At the HSE06 on r²SCAN+rVV10 geometries level, Ga:Hf0.5Zr0.5O2 in the antipolar Pbca phase, 12.5 cation% Ga, with compensating V_O on 3.12% of O sites (clamped to the polar phase's (001) plane at +2% biaxial strain, in its own lowest orientation, one quasi-random Hf14Zr14Ga4O62 cell) (remark: not checked against measurements) shows a calculated band gap (counting any defect levels) of 5.31 eV.

At the HSE06 level, monoclinic Hf0.5Zr0.5O2 (P21/c) alloyed with Ba and Nb at 6.25% and 12.5% of the metal sites, respectively (stress-free, one quasi-random Hf13Zr13Nb4Ba2O64 cell) (remark: not checked against measurements; the monoclinic phase is strongly distorted) shows a calculated band gap (counting any defect levels) of 4.42 eV.

According to HSE06 on r²SCAN+rVV10 geometries, vacancy-compensated 12.5 cation% Al-doped ZrO2 in the polar Pca21 structure (3.12% of O sites vacant, layer-by-layer dopant filling of adjoining cation planes stacked along a) (stress-free, Zr28Al4O62 cell, uniform polarization reversal with oxygen crossing the cation planes, through Pbcm) (remark: the polar phase is strongly distorted) has a calculated band gap (at the transition state) of 4.32 eV.

At the HSE06 on r²SCAN+rVV10 geometries level, the polar Pca2₁ phase of Hf0.5Zr0.5O2 with 6.25 cat.% La and Cl on 3.12% of anion sites (stress-free, one quasi-random Hf15Zr15La2O62Cl2 cell, uniform polarization reversal through the tetragonal structure) (remark: the tetragonal structure is distorted) shows a calculated band gap (at the transition state) of 5.37 eV.

According to PBEsol, Ga:ZrO2 in the antipolar Pbca phase, 12.5 cation% Ga, with compensating V_O on 3.12% of O sites (clamped to the polar phase's (111) plane at -2% biaxial strain, in its own lowest orientation, one quasi-random Zr28Ga4O62 cell) (remark: not checked against measurements) has a calculated band gap (counting any defect levels) of 3.67 eV.

At the HSE06 on r²SCAN+rVV10 geometries level, rocksalt-structured Al0.75Sc0.25N with 4.17% of its cation sites taken by Mg and 4.17% by Zr (stress-free, one quasi-random Al32Sc12Zr2Mg2N48 cell) (remark: this method missed its lab check) shows a calculated band gap (counting any defect levels) of 2.69 eV.

According to HSE06 on r²SCAN+rVV10 geometries, polar orthorhombic (Pca21) Hf0.5Zr0.5O2 with Ce on 12.5% of the cation sites ((111) film at 0% biaxial strain, one quasi-random Hf14Zr14Ce4O64 cell, lowest unconstrained path found for polarization reversal in 32 formula units) has a calculated band gap (at the transition state) of 3.97 eV.

At the r²SCAN+rVV10 level, aluminum- and fluorine-doped tetragonal Hf0.5Zr0.5O2 (space group P42/nmc) with Al on 6.25% of the cation sites and F on 3.12% of the anion sites (stress-free, one quasi-random Hf15Zr15Al2O62F2 cell) (remark: not checked against measurements) shows a calculated band gap (counting any defect levels) of 4.68 eV.

According to HSE06 on r²SCAN+rVV10 geometries, Na/Ga co-substituted wurtzite ZnO with cation-site fractions of 4.17% Na and 4.17% Ga (stress-free, one quasi-random Zn44Na2Ga2O48 cell, uniform polarization reversal through the layered hexagonal structure) has a calculated band gap (at the transition state) of 2.59 eV.

According to HSE06 on r²SCAN+rVV10 geometries, Pca2₁ ZrO2 with 6.25% Sn on the cation sites ((001) film at +2% biaxial strain, one quasi-random Zr30Sn2O64 cell, uniform polarization reversal with oxygen crossing the cation planes, through Pbcm) has a calculated band gap (at the transition state) of 4.92 eV.

According to DD-PBE0 on r²SCAN+rVV10 geometries, perovskite CaTiO3 with 4 K for Ca and 4 Nb for Ti per 8 formula units (one quasi-random cell, stress-free, space group P1) (remark: not checked against measurements) has a calculated band gap of 3.44 eV.

At the r²SCAN+rVV10 level, ZB AlN containing 12.5% gallium and 12.5% lanthanum (cation basis) (stress-free, one quasi-random Al36Ga6La6N48 cell) (remark: the same calculation in HSE06 missed its lab check) shows a calculated band gap (counting any defect levels) of 2.80 eV.

At the PBEsol level, ZB AlN containing 8.33% boron and 8.33% lanthanum (cation basis) (stress-free, one quasi-random Al40B4La4N48 cell) (remark: the same calculation in HSE06 missed its lab check) shows a calculated band gap (counting any defect levels) of 2.42 eV.

According to r²SCAN+rVV10, rutile TiO2 with 1 Pb for Ti and 2 interstitial H in 16 formula units (lowest arrangement found, stress-free, space group P1) (remark: not checked against measurements; the rutile cell can't hold a distortion that may lower it) has a calculated band gap of 1.09 eV.

According to HSE06 on r²SCAN+rVV10 geometries, Mg/Sn co-substituted wurtzite AlN with cation-site fractions of 8.33% Mg and 8.33% Sn (stress-free, one quasi-random Al40Mg4Sn4N48 cell) (remark: this method missed its lab check) has a calculated band gap (counting any defect levels) of 3.73 eV.

According to DD-PBE0 on r²SCAN+rVV10 geometries, a rutile TiO2 supercell (16 formula units) with 1 Sc and 1 Sb substituting for Ti atoms (lowest arrangement found, stress-free, space group Fmm2) (remark: not checked against measurements; its symmetry isn't settled) has a calculated band gap of 3.12 eV.

According to HSE06 on r²SCAN+rVV10 geometries, zinc blende ZnO with Al on 12.5% of the cation sites and compensating vacancies on 6.25% of the cation sites (stress-free, one quasi-random Zn39Al6O48 cell) (remark: this method missed its lab check) has a calculated band gap (counting any defect levels) of 2.38 eV.

According to PBEsol, an anatase TiO2 supercell of 16 formula units with 1 Bi substituting for Ti and 1 F for O (lowest arrangement found, stress-free, space group Pm) (remark: not checked against measurements; functionals give different space groups) has a calculated band gap of 1.42 eV.

At the r²SCAN level, Be:HfO2 in the antipolar Pbca phase, 3.12 cation% Be, with compensating V_O on 1.56% of O sites (clamped to the polar phase's (111) plane at +2% biaxial strain, in its own lowest orientation, one quasi-random Hf31BeO63 cell) (remark: not checked against measurements) shows a calculated band gap (counting any defect levels) of 4.32 eV.

According to HSE06 on r²SCAN+rVV10 geometries, Hf0.5Zr0.5O2:Zn (Pca2₁, 3.12% cation-site substitution, 1.56% of O sites vacant for charge balance) ((111) film at 0% biaxial strain, one quasi-random Zr16Hf15ZnO63 cell, uniform polarization reversal with the polar and spacer layers swapping roles) has a calculated band gap (at the transition state) of 5.44 eV.

At the HSE06 on r²SCAN+rVV10 geometries level, polar orthorhombic (Pca21) ZrO2 (clamped to the polar phase's (101) plane at -1% biaxial strain, in its own lowest orientation) (remark: not checked against measurements) shows a calculated band gap of 5.52 eV.

According to r²SCAN+rVV10, rocksalt-structured GaN with 25% of its cation sites taken by Mg and 8.33% by W (stress-free, one quasi-random Ga32Mg12W4N48 cell) (remark: the same calculation in HSE06 missed its lab check) has a calculated band gap (counting any defect levels) of 1.75 eV.

At the HSE06 on r²SCAN+rVV10 geometries level, monoclinic ZrO2 (P21/c) alloyed with Sc and V at 6.25% and 6.25% of the metal sites, respectively (stress-free, one quasi-random Zr28Sc2V2O64 cell) (remark: not checked against measurements) shows a calculated band gap (counting any defect levels) of 3.32 eV.

At the HSE06 on r²SCAN+rVV10 geometries level, perovskite-phase SrTiO3 with Ba occupying 1 of the Sr sites and Hf occupying 1 of the Ti sites in 8 formula units (one quasi-random cell, stress-free, space group R3) (remark: not checked against measurements) shows a calculated band gap of 3.75 eV.